With an optimally tuned hybrid with spin-orbit coupling, we obtain for AgPS in Pnma, No. 62 a calculated band gap of 1.02 eV. With r²SCAN, we obtain for LiPN2 in I-42d, No. 122 a formation energy of -0.96 eV/atom. Calculations on Ti2NbSnN in Cmcm, No. 63 with phonons alone in r²SCAN, at 300 K yield a mean free path of electrons at 300 K in r2SCAN of 3.6 nm. With HSE06, we obtain for Ca2CeO4 in Pbam a calculated band gap of 4.13 eV. With r²SCAN, we obtain for chalcopyrite zinc tin antimonide a formation energy of -0.11 eV/atom. With Boltzmann equation in the hybrid HSE06, we obtain for InAl(BO3)2 in R-3, No. 148 a share of the lattice thermal conductivity that is tunnelling between modes at 300 K by the Boltzmann equation in HSE06 of 2.00 %, a ratio of the best direction's lattice thermal conductivity to the worst's at 300 K by the Boltzmann equation in HSE06 of 1.18, a lattice thermal conductivity in its worst direction at 300 K by the Boltzmann equation in HSE06 of 15.84 W/(m K), a mean width of the phonons, as a share of their frequency, at 300 K by the Boltzmann equation in HSE06 of 0.80 % and a mean lattice thermal conductivity in HSE06 at 300 K of 17.74 W/(m K). With AMSET (on HSE06's bands), we obtain for Ag2ZnGeTe4 in I-4, No. 82 a mobility of electrons in the photodiode of 1848.3 cm²/(V s) and a mobility of holes in the photodiode of 237.4 cm²/(V s). Calculations on ZnAl2 in P-3m1, No. 164 with rev-vdW-DF2 yield a volume of 16.0 Å³/atom. Calculations on TiCu5 in F-43m with PBEsol yield a logarithmic mean energy of the phonons that couple of 14.9 meV, a London penetration depth without defects of 75 nm, a coherence length without defects of 22 nm, a spread of the superconducting gap over the Fermi surface of 42 % and a product of λ and the phonons' mean square energy of 275 meV². With r²SCAN+rVV10 with independent particles and HSE06's gap, we obtain for Mg4Te3S in Pmm2, No. 25 a spread of the onset of absorption between polarisations of 0.26 eV, an electronic permittivity by independent particles of 4.94, a limiting solar efficiency of a film 500 nm thick of 4.1 % and an absorption coefficient at 589 nm of 0.00 per μm. Calculations on AgIn2AsTe2 in I-4m2, No. 119 with r²SCAN+rVV10 yield a density of 5.85 g/cm³, an energy above competing phases of 12 meV/atom and a cohesive energy of 3.08 eV/atom. Calculations on Ga2SbAs in I-42d, No. 122 with ensemble Monte Carlo (on r²SCAN's valleys corrected by HSE06) yield a fall of the electrons' velocity between the field of its maximum and twice that field of 29 %, a maximum drift velocity of electrons of 1.69 10⁷ cm/s, a field at which electrons reach 90% of their maximum velocity of 1.0 kV/cm, an electron mobility along the field by Monte Carlo of 20000 cm²/(V s), a field at the electrons' peak velocity of 1.5 kV/cm and a mean energy of electrons at 100 kV/cm of 0.752 eV. Calculations on K2GeP2 in Ibam with strained cells' levels (r²SCAN, without spin-orbit coupling) yield a holes' deformation potential of 1.4 eV. With r²SCAN, we obtain for the (31-42) surface of skutterudite Sn3Ir2Te3 in R-3 a surface energy of 0.99 J/m2. With r²SCAN+U, we obtain for NiV11O18 in P1, No. 1 (remark: the magnetic order is undecided) a largest atomic moment of 1.63 μB, a magnetisation of 0.73 T, a size of the spin polarisation at Fermi level of 100 % and a lead of parallel spins over the best other order of -9 meV per magnetic atom. With HSE06, we obtain for Li2Ti4O9 in C2/m, No. 12 an electronic permittivity of 3.76, a lowest optical vibration at Γ of 88 cm⁻¹ and a highest vibration at Γ, with the longitudinal shift of 1000 cm⁻¹. Calculations on AgZnGaTe3 in C2221 (temperature: 300) with r²SCAN yield a lattice thermal conductivity in its best direction at 300 K by the Boltzmann equation in r2SCAN of 3.09 W/(m K), a mean lattice thermal conductivity with one isotope of each element at 300 K by the Boltzmann equation in r2SCAN of 2.85 W/(m K), a share of the heat-carrying phonons' scattering that is by four-phonon collisions at 300 K by the Boltzmann equation in r2SCAN of 20.2 %, a free path beyond which half of the heat is carried at 300 K by the Boltzmann equation in r2SCAN of 120.0 nm, a lattice thermal conductivity along a at 300 K by the Boltzmann equation in r2SCAN of 2.42 W/(m K) and a lattice thermal conductivity along b at 300 K by the Boltzmann equation in r2SCAN of 2.98 W/(m K). Calculations on CaMgGeO4 in Pnma with Boltzmann equation in r²SCAN yield a share of the lattice thermal conductivity that is tunnelling between modes at 300 K by the Boltzmann equation in r2SCAN of 5.50 %, a ratio of the lattice thermal conductivity in r2SCAN at 300 K in the best direction to that in the worst of 1.57, a lattice thermal conductivity in r2SCAN at 300 K in the worst direction of 5.09 W/(m K), a mean width of the phonons, as a share of their frequency, in r2SCAN at 300 K of 1.6 % and a mean lattice thermal conductivity at 300 K by the Boltzmann equation in r2SCAN of 6.82 W/(m K). Calculations on Hf2Bi in C2/m, No. 12 with r²SCAN+rVV10 yield a net magnetic moment of 0.00 μB/atom. Calculations on Dy2NiReO6 in P21/c, No. 14 with r²SCAN+U (remark: 4f moments left out) yield a largest atomic moment of 1.64 μB, a magnetisation of 0.10 T and a lead of parallel spins over the best other order of -79 meV per magnetic atom. With strained cells' levels (r²SCAN, without spin-orbit coupling), we obtain for La3GaO6 in Cmc21, No. 36 an electrons' deformation potential of 1.5 eV. Calculations on orthorhombic perovskite TbGaO3 with r²SCAN+U (remark: 4f levels left out) yield a calculated band gap of 4.78 eV. With r²SCAN, we obtain for inverse perovskite Sr3GeO in Pnma, No. 62 a lattice thermal conductivity in its best direction at 300 K by the Boltzmann equation in r2SCAN of 2.10 W/(m K). Calculations on the (201) surface of Hf2ZrGe2 in P4/mbm, No. 127 with r²SCAN yield a work function of 4.14 eV. Calculations on ScPdGe in P-62m with r²SCAN yield a phonon-limited resistivity at 300 K along the best direction in r2SCAN of 31.65 μΩ cm, a ratio of the highest to the lowest resistivity by direction in r2SCAN of 2.17, a phonon-limited resistivity at 77 K by Ziman's formula in r2SCAN of 8.94 μΩ cm, a rise of the phonon-limited resistivity with temperature at 300 K in r2SCAN of 0.354 % per K, a Drude lifetime of the electrons at 300 K in r2SCAN of 7.0 fs and a plasma energy in r2SCAN of 3.75 eV. With r²SCAN, we obtain for the (10-10) surface of Mn3Ir in P63/mmc, No. 194 a work function of 4.35 eV. Calculations on BaCoO2 in P3121, No. 152 with r²SCAN+U yield a largest atomic moment of 2.38 μB, a magnetisation of 0.00 T and a lead of parallel spins over the best other order of -74 meV per magnetic atom. Calculations on Ca2Tb3Te6 in C2/m, No. 12 with phonons alone in r²SCAN, at 300 K yield a mean free path of electrons at 300 K in r2SCAN of 10.9 nm. Calculations on the (170) surface of Cr2B3 in Cmcm, No. 63 (without spin polarization) with LDA yield a surface energy of 2.69 J/m2. Calculations on SrTcN3 in C2/c, No. 15 with r²SCAN yield a net magnetic moment of 0.00 μB/atom. Calculations on silver(I) orthoborate in R-3c, No. 167 with r²SCAN yield an electronic permittivity of 5.00, a lowest optical vibration at Γ of 34 cm⁻¹ and a highest vibration at Γ, with the longitudinal shift of 1294 cm⁻¹. With phonons alone in r²SCAN, at 300 K, we obtain for Zr2CN in R-3m, No. 166 a mean free path of electrons at 300 K in r2SCAN of 8.7 nm.